Calculations on the reaction O-SiH3* + O3 → O-SiH2(OOOH)* (oxidant's insertion; following O-H* + SiH3(NiPr2) → O-SiH3* + HNiPr2; the grafted Si is bonded to one O of the surface) on α-cristobalite SiO2(101) surface with a single-silanol density of 4.9 nm⁻² (1.63 nm² supercell) with rev-vdW-DF2//r2SCAN+rVV10 (remark: not checked against measurements) yield a precursor-state adsorption energy before reaction (negative = bound) of -0.26 eV and an energy change on going from the separated reactants to the product of -3.61 eV.
With rev-vdW-DF2//r2SCAN+rVV10, we obtain for the reaction C2H4(g) → C2H4* (addition to dangling bonds; one C atom bonds to each site) at the two atoms of one dimer (bare Si and bare Si) on otherwise hydrogen-terminated Si(001) 2x1 surface (2.36 nm² supercell) (remark: not checked against measurements) a precursor-state adsorption energy before reaction (negative = bound) of -0.61 eV and an energy change on going from the separated reactants to the product of -2.17 eV.